DFT results

* Rb2MgCdF6 (Fm-3m), (110) surface, 6.0 Å film: HSE12s E_vac − E_VBM 8.75 eV
* (100)-oriented ordered GaP0.4As0.4Sb0.2 surface (C2, No. 5), slab thickness = 13.4 Å: PBEsol E_vac − E_VBM 4.79 eV
* (100)-oriented Rb2AgBiCl6 surface (I4/m, No. 87), slab thickness = 3.7 Å: HISS E_vac − E_VBM 6.59 eV
* β-As2Te3 (R-3m, No. 166), sheet, 3-layer stack: rVV10 E_vac − E_VBM 4.94 eV
* (10-10)-oriented NaTl2CrCl6 surface (P-3m1, No. 164), slab thickness = 11.9 Å: r²SCAN+rVV10 E_vac − E_VBM 6.56 eV
* (100)-oriented BaHgAsF surface (P4/nmm, No. 129), slab thickness = 4.4 Å: TM E_vac − E_VBM 3.82 eV
* Cs2TlVF6, (110) film, approx. thickness 13 Å, Cl instead of the outermost F: HSE06 E_vac − E_VBM 6.32 eV
* RbCuO2 (C2/c), (100) surface, 15.9 Å film: HSE06 E_vac − E_VBM 6.15 eV